Formula & Case & Method & Remark & Segregation energy from an interstitial site in bulk MoSi2 (negative if bound) (most stable site) [eV] \\
\hline
interstitial H at the coincidence interface of tetragonal MoSi2(110) with O-terminated α-quartz SiO2(0001) & one solute per 1.59 nm² of interface, lattice-matched at 9:7 surface cells with a 19° twist, mismatch strain of 4.4% and 4% taken up by SiO$_2$ & PBEsol & not checked against measurements; an idealized interface, with no sites tried inside the SiO2; the partner has distorted & -1.71 \\